Simulation summary

r²SCAN+rVV10 predicts that the band of the O-H stretch of hydrogen-bonded OH bonded to Si (one mode per cell) at the reacting site before the step O-HfCl(OH)2* + H2O → O-Hf(OH)3* + HCl (earlier: HfCl4 binds at O-H and loses Cl as HCl, then H2O replaces the grafted group's Cl with OH, releasing HCl (twice)) on hydroxylated (101) face of α-cristobalite SiO2 with 4.9 OH nm⁻² present as single silanols (1.6 nm² per periodic cell) has an average bond length for the stretching mode of 0.980 Å, an axial component of the bond's Cartesian interatomic force constant of 40.6 eV/Å² and a H-bond contact distance between H and O of 1.80 Å.

r²SCAN+rVV10 predicts that the band of the antisymmetric C-H stretch of CH2 bonded to C and Ru (one mode per cell) at the reacting site after the step Pt(MeCp)Me3 → C9H15Pt* + H* (Pt(MeCp)Me3 dissociates at a C-H bond of the ring's methyl) on clean Ru(0001) surface (1.0 nm² per periodic cell) (remark: the product may have lower forms) has an average bond length for the stretching mode of 1.091 Å and an axial component of the bond's Cartesian interatomic force constant of 30.6 eV/Å².

DFT (PBEsol) predicts that the band of the Si-N stretch of NH bonded to Hf and two Si (one mode per cell) at the reacting site after the step N-H* + Hf(NMe2)4 → N-Hf(NMe2)3* + HNMe2 on amorphous Si3N4 with surface NH2 (4.3 nm⁻²) and NH (4.3 nm⁻²) (1.2 nm² per periodic cell) (remark: one small patch, and a learned potential made the glass; the product may have lower forms) has an average bond length for the stretching mode of 1.776 Å.

r²SCAN+rVV10 predicts that the band of the C-H stretch of CH3 bonded to N (the lower in wavenumber of 2 such; one mode per cell) at the reacting site after the step SiMe3(NMe2) → SiMe3* + NMe2* on adsorbate-free Ge(100) with tilted dimers in a p(2×2) arrangement (1.3 nm² per periodic cell) (remark: the product may have lower forms) has an average bond length for the stretching mode of 1.105 Å and an axial component of the bond's Cartesian interatomic force constant of 26.3 eV/Å².

DFT (PBEsol) gives the band of the Si-H stretch of SiH bonded to three Si (2 modes per cell) beside the reacting site before the step SiH2Cl2(g) → SiH2Cl* + Cl* (at two bonded surface atoms (bare Si and bare Ge)) on otherwise H-covered Si(110) (1.3 nm² cell) an average bond length for the stretching mode of 1.509 Å.

rev-vdW-DF2 predicts that the band of the C-H stretch of CH3 bonded to Mo and Si (the 3rd highest in wavenumber of 3 such; one mode per cell) at the reacting site after the step SiHMe3 → SiMe3* + H* on bare Mo(110) (1.1 nm² cell) (remark: the product may have lower forms) has an average bond length for the stretching mode of 1.138 Å.